DFT results

* V_N–F complex near the SiO₂/polar GaN interface, in the GaN, 5.9 Å away from interface 2 with SiO₂, nitrogen face (0001̄): HSE06 (remark: one site in one model) total spin magnetization in charge state +2 0.00 Bohr magnetons, d(F–Ga), shortest bond of the F atom, q = +2 2.171 Å, IAO charge of the F atom, charge state +2 -0.44 e
* C on Si's site with added H near the interface of SiO2 on Si0.75Ge0.25(001) strained to Si, depth in Si₀.₇₅Ge₀.₂₅ = 3.5 Å, relative to interface 1: HSE06 (remark: one site in one model) total spin magnetization in charge state 0 1 Bohr magnetons, largest Hirshfeld-projected spin on any one atom, an Ge atom, charge state 0 0.47 Bohr magnetons
* an As vacancy with added F near the interface of Al2O3 on cation-terminated In0.5Ga0.5As(001), 4.9 Å into the In0.5Ga0.5As from interface 1, the upper cation-terminated (001) face of In0.5Ga0.5As against Al2O3: HSE06 (remark: one site in one model) total spin magnetization in charge state +1 1 Bohr magnetons, d(F–In), shortest bond of the F atom, q = +1 2.162 Å, IAO charge of the F atom, charge state +1 -0.55 e, largest Hirshfeld-projected spin on any one atom, an Ga atom, charge state +1 0.42 Bohr magnetons
* Si monovacancy near the SiO₂/Si(001) interface (model 3), site with 4 bonded Si neighbours, 2.1 Å into Si from interface 1: HSE06 (remark: one site in one model; the defect moves or rebonds away from this site; its rebonding leaves an atom further out short of a bond) total spin magnetization in charge state -2 0.00 Bohr magnetons, smallest Si-Si interatomic distance across the vacant site (charge state -2) 2.41 Å